Calculated properties

HISS predicts that the (100) surface plane of orthorhombic Pb3Sn2SeTe4 (space group Imm2) (4.5 Å thick film) has an EA of 3.5 eV.
HSE predicts that an ultrathin sheet of rhombohedral GeBi2Se4 (space group R-3m) (2-layer slab) has an EA of 4.8 eV.
HSE predicts that the (100) surface plane of tetragonal Cs2GeCl5Br (space group I4mm) (14.7 Å thick film) has an EA of 4.3 eV.
HSE predicts that the (100) surface of CdZn4S5 (space group Imm2) (7.7 Å film) has an EA of 3.4 eV.